HSE06+SOC predicts that electrons in the conduction band of defect chalcopyrite HgAl2Se4 has a thermopower at 300 K for a doping level of 1e+18 cm⁻³ of -289 μV K⁻¹, a thermopower at 300 K for a doping level of 1e+19 cm⁻³ of -118 μV K⁻¹ and a thermopower at 300 K for a doping level of 1e+20 cm⁻³ of -32 μV K⁻¹.

HSE06+SOC predicts that hole-type charge carriers in hexagonal YMgIn intermetallic [P-62m] has a thermopower at 300 K for a doping level of 1e+18 cm⁻³ of -9 μV K⁻¹, a thermopower at 300 K for a doping level of 1e+19 cm⁻³ of -9 μV K⁻¹, a thermopower at 300 K for a doping level of 1e+20 cm⁻³ of -8 μV K⁻¹ and a thermopower at 300 K for a doping level of 1e+21 cm⁻³ of 23 μV K⁻¹.

HSE06+SOC gives electrons in the conduction band of tetragonal In4GeSb2Te [I-42m] a thermopower at 300 K for a doping level of 1e+18 cm⁻³ of -82 μV K⁻¹ and a thermopower at 300 K for a doping level of 1e+19 cm⁻³ of -32 μV K⁻¹.

r2SCAN+SOC predicts that hole-type charge carriers in monoclinic BaAg2SnSe2S2 [C2] (remark: The undoped crystal's own electrons and holes change the coefficient by 10 μV/K or more up to 10¹⁸ per cm³ at 900 K, and the second set's often at heavier doping and lower temperature too. Those values hang on the gap, and on giving electrons and holes the same relaxation time. r2SCAN usually makes a gap too narrow. HSE06 gives these bands a gap of 1.14 eV) has a thermopower at 300 K for a doping level of 1e+18 cm⁻³ of 392 μV K⁻¹, a thermopower at 300 K for a doping level of 1e+19 cm⁻³ of 203 μV K⁻¹ and a thermopower at 300 K for a doping level of 1e+20 cm⁻³ of 65 μV K⁻¹.

r2SCAN+SOC gives electrons in the conduction band of tetragonal erbium silver sulfide ErAgS2 [I4_1md] a thermopower at 300 K for a doping level of 1e+18 cm⁻³ of -332 μV K⁻¹, a thermopower at 300 K for a doping level of 1e+19 cm⁻³ of -151 μV K⁻¹, a thermopower at 300 K for a doping level of 1e+20 cm⁻³ of -41 μV K⁻¹ and a thermopower at 300 K for a doping level of 1e+21 cm⁻³ of -53 μV K⁻¹.

r2SCAN+SOC predicts that hole-type charge carriers in tetragonal Zn2SiTe4 [I-42m] has a thermopower at 300 K for a doping level of 1e+18 cm⁻³ of 527 μV K⁻¹, a thermopower at 300 K for a doping level of 1e+19 cm⁻³ of 331 μV K⁻¹, a thermopower at 300 K for a doping level of 1e+20 cm⁻³ of 152 μV K⁻¹ and a thermopower at 300 K for a doping level of 1e+21 cm⁻³ of 47 μV K⁻¹.

r2SCAN+SOC predicts that electrons in the conduction band of cubic TlBa2SbO6 [Fm-3m] (remark: The undoped crystal's own electrons and holes change the coefficient by 10 μV/K or more up to 10¹⁹ per cm³ at 600 K and up to 10¹⁹ at 900 K, and the second set's often at heavier doping and lower temperature too. Those values hang on the gap, and on giving electrons and holes the same relaxation time. r2SCAN usually makes a gap too narrow. HSE06 gives these bands a gap of 1.10 eV) has a thermopower at 300 K for a doping level of 1e+18 cm⁻³ of -216 μV K⁻¹, a thermopower at 300 K for a doping level of 1e+19 cm⁻³ of -77 μV K⁻¹ and a thermopower at 300 K for a doping level of 1e+20 cm⁻³ of -22 μV K⁻¹.

HSE06+SOC predicts that hole-type charge carriers in rhombohedral Ta3Sb(PO4)6 [R3] (remark: The holes are so heavy that they may hop rather than move in bands, which the calculation assumes) has a thermopower at 300 K for a doping level of 1e+18 cm⁻³ of 721 μV K⁻¹, a thermopower at 300 K for a doping level of 1e+19 cm⁻³ of 522 μV K⁻¹, a thermopower at 300 K for a doping level of 1e+20 cm⁻³ of 323 μV K⁻¹ and a thermopower at 300 K for a doping level of 1e+21 cm⁻³ of 107 μV K⁻¹.